cyclo-[CH(SiCl2)CHCHCHCH] on Si-terminated Mo3Si(110) by RPBE//rev-vdW-DF2 (remark: the same calculation in rev-vdW-DF2 missed its lab check) → formation energy (gas-phase reference states: HCl, SiH4, CH4, H2) 4.74 eV